Computed values

crystal	symmetry	case	functional	remark	highest optical phonon frequency at Γ [cm^-1]
ScHfIr$_2$	P4/mmm	-	SevenNet-l3i5 (machine-learned potential)	without LO-TO splitting	226
PdNiO2	R-3m	-	PBEsol	without LO-TO splitting	624
AlB2-type ScB$_2$	-	biaxially strained by +1.6% in the (0001) plane, cell otherwise fixed	PET-OMat-S (machine-learned potential)	without LO-TO splitting	709
Cu$_2$HfP$_2$	P$\bar{3}$m1	-	HSE06	without LO-TO splitting	351